DFT results

## PdSbAs2 (C2/m, No. 12)
r²SCAN results
per-atom electron population of the occupied As(4s) states: 1.7
normalized first moment of the occupied As 4s projected density of states about EF: -10.99 eV
per-atom electron population of the occupied As(4p) states: 3.3
normalized first moment of the occupied As 4p projected density of states about EF: -3.72 eV

## NaLaCu2P2 (P-3m1, No. 164)
r²SCAN results
per-atom electron population of the occupied La(5d) states: 2.1
per-atom electron population of the occupied La(4f) states: 0.2
normalized first moment of the occupied La 4f projected density of states about EF: -2.17 eV
per-atom electron population of the occupied Cu(3d) states: 9.7
normalized first moment of the occupied Cu 3d projected density of states about EF: -3.21 eV
per-atom electron population of the occupied P(3p) states: 4.2

## scheelite hafnium germanate
r²SCAN results
per-atom electron population of the occupied Hf(5d) states: 1.6
Hf 5d-band center vs. VBM (occupied states): -3.45 eV
per-atom electron population of the occupied Ge(4s) states: 0.5
Ge 4s-band center vs. VBM (occupied states): -7.21 eV
per-atom electron population of the occupied Ge(4p) states: 0.9
Ge 4p-band center vs. VBM (occupied states): -4.36 eV

## Ac2CoRhO6 (P21/c)
r²SCAN+U results
per-atom electron population of the occupied Ac(5f) states: 0.4
normalized first moment of the occupied Ac 5f projected density of states about EF: -3.36 eV
per-atom electron population of the occupied O(2p) states: 4.8
normalized first moment of the occupied O 2p projected density of states about EF: -3.31 eV

## Y6RhP2Se3 (C2/m, No. 12)
r²SCAN results
per-atom electron population of the occupied Y(4d) states: 2.0
per-atom electron population of the occupied Rh(4d) states: 8.5
normalized first moment of the occupied Rh 4d projected density of states about EF: -2.55 eV
per-atom electron population of the occupied P(3p) states: 4.0
normalized first moment of the occupied P 3p projected density of states about EF: -3.26 eV
per-atom electron population of the occupied Se(4p) states: 4.7

## calcium magnesium nitride (CaMg2N2) (P-3m1, No. 164)
r²SCAN results
per-atom electron population of the occupied N(2p) states: 5.0
N 2p-band center vs. VBM (occupied states): -1.42 eV

## C7H3Br2N (C2/m, No. 12)
r²SCAN+rVV10 results
per-atom electron population of the occupied C(2p) states: 2.7
C 2p-band center vs. VBM (occupied states): -4.67 eV
per-atom electron population of the occupied H(1s) states: 0.7
H 1s-band center vs. VBM (occupied states): -5.42 eV
per-atom electron population of the occupied N(2p) states: 3.5
N 2p-band center vs. VBM (occupied states): -2.98 eV

## Pb3AtBr5 (C2/m, No. 12)
r²SCAN+rVV10 results
per-atom electron population of the occupied Pb(6s) states: 2.0
Pb 6s-band center vs. VBM (occupied states): -6.93 eV
per-atom electron population of the occupied Pb(6p) states: 1.4
per-atom electron population of the occupied At(6p) states: 5.2
At 6p-band center vs. VBM (occupied states): -1.10 eV
per-atom electron population of the occupied Br(4p) states: 5.4

## TiCrFeGa (F-43m, No. 216)
r²SCAN results
per-atom electron population of the occupied Ti(3d) states: 3.0
Ti 3d-band center vs. VBM (occupied states): -2.17 eV
per-atom electron population of the occupied Cr(3d) states: 5.0
Cr 3d-band center vs. VBM (occupied states): -2.63 eV
per-atom electron population of the occupied Fe(3d) states: 7.0
Fe 3d-band center vs. VBM (occupied states): -1.78 eV

## YZr4S8 (R-3m, No. 166)
r²SCAN results
per-atom electron population of the occupied Y(4d) states: 1.9
per-atom electron population of the occupied Zr(4d) states: 2.8
per-atom electron population of the occupied S(3p) states: 4.6
normalized first moment of the occupied S 3p projected density of states about EF: -4.17 eV

## In5SnBi (P4/mmm, No. 123)
r²SCAN results
per-atom electron population of the occupied In(5s) states: 1.3
normalized first moment of the occupied In 5s projected density of states about EF: -4.64 eV
per-atom electron population of the occupied In(5p) states: 1.7
normalized first moment of the occupied In 5p projected density of states about EF: -3.60 eV
per-atom electron population of the occupied Sn(5s) states: 1.6
normalized first moment of the occupied Sn 5s projected density of states about EF: -6.55 eV

## La2Ni4Ga3Ge (P-4m2, No. 115)
r²SCAN results
per-atom electron population of the occupied La(5d) states: 2.2
normalized first moment of the occupied La 5d projected density of states about EF: -2.72 eV
per-atom electron population of the occupied La(4f) states: 0.2
normalized first moment of the occupied La 4f projected density of states about EF: -1.71 eV
per-atom electron population of the occupied Ni(3d) states: 8.9
normalized first moment of the occupied Ni 3d projected density of states about EF: -1.87 eV

## CsFePO4·6H2O (Imm2)
r²SCAN+U results
per-atom electron population of the occupied Cs(5p) states: 6.0
Cs 5p-band center vs. VBM (occupied states): -8.44 eV
per-atom electron population of the occupied Fe(3d) states: 6.2
Fe 3d-band center vs. VBM (occupied states): -3.19 eV
per-atom electron population of the occupied H(1s) states: 0.4
H 1s-band center vs. VBM (occupied states): -8.98 eV

## Sr3Ta4O12 (Im-3, No. 204)
r²SCAN results
per-atom electron population of the occupied Ta(5d) states: 2.6
normalized first moment of the occupied Ta 5d projected density of states about EF: -6.61 eV
per-atom electron population of the occupied O(2p) states: 5.0
normalized first moment of the occupied O 2p projected density of states about EF: -6.19 eV

## C14H17NO3 (Cc, No. 9)
r²SCAN+rVV10 results
per-atom electron population of the occupied N(2p) states: 3.6
N 2p-band center vs. VBM (occupied states): -6.35 eV

## Sc6Pd7Al16 (Fm-3m, No. 225)
r²SCAN results
per-atom electron population of the occupied Sc(3d) states: 1.9
normalized first moment of the occupied Sc 3d projected density of states about EF: -1.40 eV
per-atom electron population of the occupied Pd(4d) states: 9.3
normalized first moment of the occupied Pd 4d projected density of states about EF: -4.39 eV
per-atom electron population of the occupied Al(3p) states: 2.3
normalized first moment of the occupied Al 3p projected density of states about EF: -3.71 eV

## Hf3P (P4_2/n, No. 86)
r²SCAN results
per-atom electron population of the occupied Hf(5d) states: 3.1
normalized first moment of the occupied Hf 5d projected density of states about EF: -1.95 eV
per-atom electron population of the occupied P(3p) states: 3.7
normalized first moment of the occupied P 3p projected density of states about EF: -4.55 eV

## Au2GeTe (R-3m, No. 166)
r²SCAN results
per-atom electron population of the occupied Te(5s) states: 1.9
normalized first moment of the occupied Te 5s projected density of states about EF: -11.64 eV
per-atom electron population of the occupied Te(5p) states: 4.3
normalized first moment of the occupied Te 5p projected density of states about EF: -3.49 eV

## YMgPd4In2 (R-3m, No. 166)
r²SCAN results
per-atom electron population of the occupied In(5p) states: 2.4
normalized first moment of the occupied In 5p projected density of states about EF: -2.99 eV

## YMgAl4 (P-3m1)
r²SCAN results
per-atom electron population of the occupied Y(4d) states: 2.3
normalized first moment of the occupied Y 4d projected density of states about EF: -2.02 eV
per-atom electron population of the occupied Al(3p) states: 2.4
normalized first moment of the occupied Al 3p projected density of states about EF: -3.54 eV

## AuInS2 (Ibam, No. 72)
r²SCAN+rVV10 results
per-atom electron population of the occupied Au(5d) states: 9.6
Au 5d-band center vs. VBM (occupied states): -3.05 eV
per-atom electron population of the occupied In(5s) states: 1.0
In 5s-band center vs. VBM (occupied states): -6.52 eV
per-atom electron population of the occupied In(5p) states: 1.5
per-atom electron population of the occupied S(3p) states: 4.6

## Sr3CaAl8 (P3m1)
r²SCAN results
per-atom electron population of the occupied Al(3p) states: 2.5
normalized first moment of the occupied Al 3p projected density of states about EF: -2.59 eV

## Sr3MnN4 (P1, No. 1)
r²SCAN results
per-atom electron population of the occupied Mn(3d) states: 5.0
normalized first moment of the occupied Mn 3d projected density of states about EF: -4.48 eV
per-atom electron population of the occupied N(2p) states: 4.4
normalized first moment of the occupied N 2p projected density of states about EF: -3.08 eV

## CrPd12Sn3 (P4/mmm, No. 123)
r²SCAN results
per-atom electron population of the occupied Cr(3d) states: 4.8
normalized first moment of the occupied Cr 3d projected density of states about EF: -1.83 eV
per-atom electron population of the occupied Pd(4d) states: 9.4
normalized first moment of the occupied Pd 4d projected density of states about EF: -2.79 eV
per-atom electron population of the occupied Sn(5s) states: 1.4
normalized first moment of the occupied Sn 5s projected density of states about EF: -7.70 eV